First-principles data

YMn2GeSi, (100)-oriented film, about 8 Å thick, with Cr for the outermost Mn; AM05; net magnetic moment: 0.90 μB/atom
Pt6ZnSb in P4/mmm, No. 123, neutral platinum-site vacancy (next to 8 Pt, 2 Sb and 2 Zn), 32-atom cell; HSE06; density of states within about 0.4 eV of the Fermi level: 0.360 states/eV per atom